DFT results

crystal; space group; method; largest spin moment on one atom [μB]
Li3VF7 (lithium vanadium fluoride); R3m; r2SCAN; 0.970
Ca2MnCr3O9 (calcium manganese chromium oxide); P21/m; r2SCAN; 4.020
Ba2SnRuO6 (barium tin ruthenium oxide); C2/m; revTPSS; 1.436
Na2Mn2Ga2O7 (sodium manganese gallium oxide); P-3m1; PBE+U; 3.940